{"formula": "berlinite-type BPO4", "xc": "r2SCAN", "rms vibrational amplitude of boron along a single axis at T = 0 K [Å]": 0.050, "rms vibrational amplitude of phosphorus along a single axis at T = 0 K [Å]": 0.037, "rms vibrational amplitude of oxygen along a single axis at T = 0 K [Å]": 0.054}
{"formula": "BiMnIn2S6", "sg": "P2_1/m, No. 11", "xc": "r2SCAN+rVV10", "rms vibrational amplitude of bismuth along a single axis at T = 0 K [Å]": 0.038, "rms vibrational amplitude of manganese along a single axis at T = 0 K [Å]": 0.053, "rms vibrational amplitude of indium along a single axis at T = 0 K [Å]": 0.041, "rms vibrational amplitude of sulfur along a single axis at T = 0 K [Å]": 0.054}
{"formula": "Ag2In2GeO6", "sg": "C2/m", "xc": "r2SCAN", "rms vibrational amplitude of silver along a single axis at T = 0 K [Å]": 0.047, "rms vibrational amplitude of indium along a single axis at T = 0 K [Å]": 0.035, "rms vibrational amplitude of germanium along a single axis at T = 0 K [Å]": 0.035, "rms vibrational amplitude of oxygen along a single axis at T = 0 K [Å]": 0.053}
{"formula": "Ti3NbC4", "sg": "Cmmm, No. 65", "xc": "r2SCAN", "rms vibrational amplitude of titanium along a single axis at T = 0 K [Å]": 0.036, "rms vibrational amplitude of niobium along a single axis at T = 0 K [Å]": 0.030, "rms vibrational amplitude of carbon along a single axis at T = 0 K [Å]": 0.050}
{"formula": "LaBiV2O8", "sg": "I-4m2, No. 119", "xc": "r2SCAN", "rms vibrational amplitude of lanthanum along a single axis at T = 0 K [Å]": 0.033, "rms vibrational amplitude of bismuth along a single axis at T = 0 K [Å]": 0.037, "rms vibrational amplitude of vanadium along a single axis at T = 0 K [Å]": 0.039, "rms vibrational amplitude of oxygen along a single axis at T = 0 K [Å]": 0.065}
{"formula": "HfVSi2O7", "sg": "C2", "xc": "r2SCAN+U", "rms vibrational amplitude of hafnium along a single axis at T = 0 K [Å]": 0.028, "rms vibrational amplitude of vanadium along a single axis at T = 0 K [Å]": 0.041, "rms vibrational amplitude of silicon along a single axis at T = 0 K [Å]": 0.039, "rms vibrational amplitude of oxygen along a single axis at T = 0 K [Å]": 0.056}
{"formula": "YP3O9", "sg": "Cc, No. 9", "xc": "r2SCAN", "rms vibrational amplitude of yttrium along a single axis at T = 0 K [Å]": 0.038, "rms vibrational amplitude of phosphorus along a single axis at T = 0 K [Å]": 0.043, "rms vibrational amplitude of oxygen along a single axis at T = 0 K [Å]": 0.065}
{"formula": "SrRh2(P2O7)2", "sg": "P-1, No. 2", "xc": "r2SCAN", "rms vibrational amplitude of strontium along a single axis at T = 0 K [Å]": 0.047, "rms vibrational amplitude of rhodium along a single axis at T = 0 K [Å]": 0.030, "rms vibrational amplitude of phosphorus along a single axis at T = 0 K [Å]": 0.039, "rms vibrational amplitude of oxygen along a single axis at T = 0 K [Å]": 0.057}
{"formula": "Ba2V3O9", "sg": "P21", "xc": "r2SCAN+U", "rms vibrational amplitude of barium along a single axis at T = 0 K [Å]": 0.040, "rms vibrational amplitude of vanadium along a single axis at T = 0 K [Å]": 0.040, "rms vibrational amplitude of oxygen along a single axis at T = 0 K [Å]": 0.064}
{"formula": "Eu(CH3ON)2(HCO2)3", "sg": "C2, No. 5", "xc": "r2SCAN", "rms vibrational amplitude of nitrogen along a single axis at T = 0 K [Å]": 0.085, "rms vibrational amplitude of hydrogen along a single axis at T = 0 K [Å]": 0.164, "rms vibrational amplitude of europium along a single axis at T = 0 K [Å]": 0.036, "rms vibrational amplitude of carbon along a single axis at T = 0 K [Å]": 0.073, "rms vibrational amplitude of oxygen along a single axis at T = 0 K [Å]": 0.075}
{"formula": "In2Ga3P3S3", "sg": "Pmm2, No. 25", "xc": "r2SCAN", "rms vibrational amplitude of indium along a single axis at T = 0 K [Å]": 0.042, "rms vibrational amplitude of gallium along a single axis at T = 0 K [Å]": 0.043, "rms vibrational amplitude of phosphorus along a single axis at T = 0 K [Å]": 0.047, "rms vibrational amplitude of sulfur along a single axis at T = 0 K [Å]": 0.057}